| Compound | Space group | Functional | Volume [Å3/atom] |
|---|---|---|---|
| PtRb2H3Br3 | P31m, trigonal | DFT (r2SCAN) | 25.0 |
| Si8BAs | I-4, tetragonal | DFT (r2SCAN) | 18.5 |
| AgPd5Ac2 | I4/mmm, tetragonal | DFT (r2SCAN) | 20.2 |
| CoKRbH5 | Imma, orthorhombic | DFT (r2SCAN) | 15.2 |